We ran r²SCAN on Li$_2$GaRhO$_4$ (P2/m, monoclinic) and found that its formation energy per atom is -1.81 eV/atom.